First-principles data

monoclinic Mg₄ZrSnO₈ [P2/m, monoclinic], Bi_Mg defect (site 2 of 2), with 25% bismuth by HSE06 (remark: doubtful) → calculated largest gap near E_F 0.542 eV, net spin magnetization integrated over the cell 0.069 Bohr magnetons, largest atomic spin magnetic moment 0.019 Bohr magnetons
(001) cubic SrPtSi surface [P2₁3, cubic], film thickness 9.7 Å by PBEsol → D(E) averaged from about 0.2 eV below to about 0.2 eV above E_F 0.530 states/eV per atom
orthorhombic ordered Ba₀.₅Ca₀.₅Ga₂O₄ [Imm2, orthorhombic] by rSCAN → calculated largest gap near E_F 3.745 eV, calculated E_gap (HOMO-LUMO) 3.745 eV
(001) rock-salt calcium selenide surface, film thickness 14.7 Å by r²SCAN (remark: doubtful: it includes the strain energy of another functional's geometry) → γ_surf 0.43 J m-2